Computed values

formula	space group	functional	result
triclinic ordered Mg0.8Zn0.2S0.2Se0.8	P1	SCAN0	median energy of the optical transitions 8.240 eV
MnAg3Se4	I-42m	r2SCAN+rVV10	density of states within about 0.2 eV of the Fermi level 0.574 states/eV per atom; spin polarisation near the Fermi level 52.34 %; largest spin moment on one atom 3.432 μB